GGA-PBE predicts that GaAs (+1.2% biaxial strain in the (110) plane) has a density of 4.968 g/cm3, an average nearest-neighbor distance of 2.497 angstrom, a shortest As–X distance (X in the first shell) of 2.497 angstrom, a first-shell As bond distance (max.) of 2.511 angstrom and an out-of-plane strain normal to (110) of -0.555 %. As measured, unstrained GaAs (zincblende, F-43m) has a density of 5.3 g/cm³ (300 K).
MACE-MPA-0 (machine-learned potential) predicts that KLaZr2O6 [Amm2] (remark: without LO-TO splitting) has a highest optical phonon frequency at Γ of 753 cm⁻¹.
GGA-PBEsol gives Sc2GaN3 [I4/mmm] a density of 5.210 g/cm3, an average nearest-neighbor distance of 2.153 angstrom, a cell parameter a of 3.126 angstrom, a lattice constant c of 13.15 angstrom and a mean bond length between the Ga site and its 6 nearest neighbours of 2.193 angstrom.
PBE+D3(BJ) predicts that Al3B3N4P2 [P3m1] (remark: doubtful: the cell may not be fully relaxed) has a lattice constant c of 25.73 angstrom and a density of 1.996 g/cm3.
GGA-PBE predicts that AlB2N3 [Imm2] (+1.5% shear strain between [010] and [001]) has a lowest ω_opt(Γ) (< 0 if imaginary) of 352.9 cm⁻¹, an average high-frequency dielectric constant of 4.781 and a direction-averaged n(0) of 2.187.
GGA-PBEsol predicts that NaAu2 [Fd-3m] has an E_form of -0.32 eV per atom.
GGA-PBEsol predicts that Cd5HgS3Se3 [P3m1] (remark: doubtful: the gap is so narrow that the bands may be crossed or inverted) has a calculated minimum direct band gap of 0.135 eV.
GGA-PBEsol predicts that Hf2ZrSnO8 [P1] (+0.8% uniaxial strain along [001]) has a calculated minimum direct band gap of 3.467 eV.